Computed values

Task: estimate the r2SCAN result for Sr2Pt3O8 in C2/m, no. 12.
Answer: electrons per atom (filled shells, Pt 5d) 7.6, band centre from the valence band top (filled shells, Pt 5d) -4.03 eV, electrons per atom (filled shells, O 2p) 5.0 and band centre from the valence band top (filled shells, O 2p) -3.89 eV

Task: estimate the r2SCAN+U result for CuTcO4Br in C2/m, no. 12.
Answer: electrons per atom (filled shells, Cu 3d) 9.5, band centre from the valence band top (filled shells, Cu 3d) -2.36 eV, electrons per atom (filled shells, Tc 4d) 4.2, band centre from the valence band top (filled shells, Tc 4d) -5.90 eV, electrons per atom (filled shells, O 2p) 4.7 and band centre from the valence band top (filled shells, O 2p) -3.70 eV

Q: What does r2SCAN+U give for CuCrW2O8 in C2/c, no. 15?
A: The electrons per atom (filled shells, O 2p) is 4.9 and the band centre from the valence band top (filled shells, O 2p) is -5.29 eV.

Task: estimate the r2SCAN result for TaNb5W2 in I4/mmm, no. 139.
Answer: electrons per atom (filled shells, Ta 5d) 3.9, band centre from the Fermi level (filled shells, Ta 5d) -1.64 eV, electrons per atom (filled shells, Nb 4d) 4.3, band centre from the Fermi level (filled shells, Nb 4d) -1.83 eV, electrons per atom (filled shells, W 5d) 4.9 and band centre from the Fermi level (filled shells, W 5d) -1.96 eV

Task: estimate the r2SCAN+U result for Cs2MnSn3O8 in R3m, no. 160.
Answer: electrons per atom (filled shells, Cs 5p) 5.9, band centre from the valence band top (filled shells, Cs 5p) -8.70 eV, electrons per atom (filled shells, Mn 3d) 5.2, band centre from the valence band top (filled shells, Mn 3d) -2.41 eV, electrons per atom (filled shells, Sn 5s) 0.7 and band centre from the valence band top (filled shells, Sn 5s) -7.47 eV

Task: estimate the r2SCAN+rVV10 result for Rb2TaBr4F2 in C2/m, no. 12.
Answer: electrons per atom (filled shells, F 2p) 5.5 and band centre from the valence band top (filled shells, F 2p) -6.53 eV

Task: estimate the r2SCAN result for Ca2Rh3Si5 in C2/c.
Answer: electrons per atom (filled shells, Rh 4d) 8.5, band centre from the Fermi level (filled shells, Rh 4d) -3.36 eV, electrons per atom (filled shells, Si 3p) 2.9 and band centre from the Fermi level (filled shells, Si 3p) -3.84 eV

Task: estimate the r2SCAN result for LaPt2Zn in Pmmn, no. 59.
Answer: electrons per atom (filled shells, Zn 3d) 10 and band centre from the Fermi level (filled shells, Zn 3d) -7.37 eV